{"formula": "melt-quenched amorphous InGaZnO4 (quench rate 270 K/ps)", "case": "In atom (bonded to 5 O; to 6 O without the defect; 3.61 Å from the defect) at an O vacancy holding two H (charge 0; as two H on metals; the missing O was bonded to 2 In and 2 Zn; nearest metals Zn at 1.8 Å, Zn at 2.0 Å, In at 2.2 Å, Ga at 3.4 Å and Ga at 3.5 Å)", "xc": "r2SCAN", "remark": "not checked against measurements; a learned potential made the glass; includes a lasting rearrangement of the glass; with the core hole its sign may differ", "initial-state In 1s core-level binding energy shift relative to the In average in the defect-free film [eV]": 0.16, "In 1s binding energy shift in the initial-state approximation, relative to the same atom without the defect [eV]": 0.53}